Simulation summary

a regular In atom (as a self-trapping site) near the interface of amorphous HfO2 on amorphous In3GaZn2O8, 6.2 Å into the amorphous In3GaZn2O8 from interface 2, at a site bonded to 4 O, Fermi level at the VBM of amorphous In3GaZn2O8; HSE06 (remark: one site in one model; not checked against measurements); formation energy relative to the as-built neutral site at charge 0 0.00 eV
regular Si atom (as a self-trapping site) near the interface of SiO2 on Si3N4, 5.4 Å into the amorphous Si3N4 from interface 1, at a site bonded to 4 N, Fermi level at the VBM of amorphous Si3N4; r2SCAN (remark: one site in one model; the carrier is trapped on other atoms nearby; not checked against measurements); formation energy relative to the as-built neutral site at charge -1 2.56 eV